Simulation summary

Q: What does HSE06 hybrid DFT give for the silver aluminum sulfide Ag9AlS6 (P1, triclinic)?
A: The theoretical band gap is 0.99 eV.

Task: estimate the r2SCAN meta-GGA result for the molybdenum iron nickel nitride Mo3FeNiN (P213, cubic).
Answer: theoretical band gap 0.00 eV